Compound	Space group	System	Theory	Result
tetragonal Li4Rb2KCsTe4	I4mm, #107	+0.75% isotropic strain within the (001) plane	DD-PBE0	calculated lowest direct band-gap energy E_dir 3.720 eV
Zr4Ga2CN	P-3m1	-	PBEsol	polycrystalline shear modulus in the Voigt-Reuss-Hill approximation 95.39 GPa; modulus of elasticity (Hill average) 234.8 GPa; single-crystal elastic constant C11 271.7 GPa; single-crystal elastic constant C12 78.04 GPa; single-crystal elastic constant C13 91.82 GPa; single-crystal elastic constant C33 241.2 GPa